Calculated properties

[TASK] N_i near the a-Al₂O₃/a-InGaZnO₄ interface, 1.1 Å into the amorphous InGaZnO4 from interface 1, bonded to 1 Ga + 2 O at charge +3, bonded to 1 Al + 1 Ga + 1 O + 1 Zn at charge -1 (remark: one site in one model; shallow levels aren't counted; a more oxidized form may be more stable): thermodynamically stable charge state with EF at the valence band maximum of amorphous InGaZnO₄ = 3 e, stable charge q with the Fermi energy at the amorphous InGaZnO₄ conduction-band edge = -1 e
[r2SCAN meta-GGA] O_i near the a-HfO₂/a-InGaZnO₄ interface, 1.1 Å into the amorphous HfO2 from interface 2, bonded to 1 Hf + 1 O + 1 Zn at charge +2, bonded to 3 Hf at charge -2 (remark: one site in one model; shallow levels aren't counted; its depth differs with its charge): thermodynamically stable charge state with EF at the valence band maximum of amorphous InGaZnO₄ = 1 e, stable charge q with the Fermi energy at the amorphous InGaZnO₄ conduction-band edge = -2 e
[HISS] In replacing Si near the interface of an amorphous SiO₂ layer on amorphous InGaZnO₄, site in the amorphous SiO₂ film, 5.8 Å off interface 2, CN = 4 (O) (remark: one site in one model; shallow levels aren't counted): thermodynamically stable charge state with EF at the valence band maximum of amorphous InGaZnO₄ = 2 e, stable charge q with the Fermi energy at the amorphous InGaZnO₄ conduction-band edge = -1 e